DFT results

r2SCAN on r2SCAN+rVV10 geometries predicts that a free-standing (001) film of 6 cation layers cut from polar orthorhombic (Pca21) Hf0.5Zr0.5O2 (polar axis c, Hf and Zr in alternate planes, 1×2 cell, with 2 × (OH⁻ added on the positive face and H⁺ added on the negative face), doped with 2 Sm for Hf and 1 O vacancy per 53 Å² cell, dopants in the outermost cation layer at the polarization's negative face) (remark: the same calculation in r2SCAN+rVV10 missed its lab check; includes a lasting rearrangement of the host; the doped film is only metastable with the dopants in the middle; includes a rearrangement of a face with the dopants in the middle) has a segregation energy from the film center, negative if favorable of -0.438 eV per Sm.
r2SCAN on r2SCAN+rVV10 geometries predicts that a free-standing (001) film of 6 cation layers cut from monoclinic (P21/c) ZrO2 (2×1 cell, bare, doped with 2 Sm for Zr and 1 O vacancy per 54 Å² cell, dopants in the second cation layer) (remark: the same calculation in r2SCAN+rVV10 missed its lab check; includes a lasting rearrangement of the host; the doped film is only metastable with the dopants in the middle; includes a rearrangement of a face with the dopants in the middle) has a segregation energy from the film center, negative if favorable of -0.535 eV per Sm.